Calculated properties

Hf-Nb-Al compound Hf3NbAl8 in R3m, #160, neutral Al vacancy (V(Al)) (site 2 of 4), 48-atom cell
functional: GGA-PBEsol
N(E) within ~0.4 eV of EF: 0.374 states/eV per atom

Sc-Pt-Zn compound Sc2Pt9Zn in P4/mmm, #123, neutral Pt vacancy (V(Pt)) (site 4 of 4), 24-atom cell
functional: r²SCAN
N(E) within ~0.4 eV of EF: 0.634 states/eV per atom